DFT results

formula  system  functional  remark  energy relative to AbA BcB stacking [meV per unit cell]  interlayer spacing between the facing atomic planes [Å]
bilayer of H-WSTe (S-W-Te from the bottom) on H-WSTe (Te-W-S from the bottom) midway between AbA BcB and AbA CaC stacking  sites lettered from the bottom, anions in capitals  optB86b-vdW  not checked against measurements; sensitive to the choice of valence shells  17.84  3.080